{"compound": "RbK₃Zn₄Br₁₂", "space_group": "#155", "method": "r2SCAN+rVV10", "K NQCC (absolute value) [MHz]": 0.482, "highest pure quadrupole resonance frequency of potassium [MHz]": 0.265}
{"compound": "BaNiZn", "space_group": "#62", "method": "DFT-r2SCAN", "Re(ε) at 633 nm": -4.0, "imaginary permittivity ε″ at 633 nm": 13}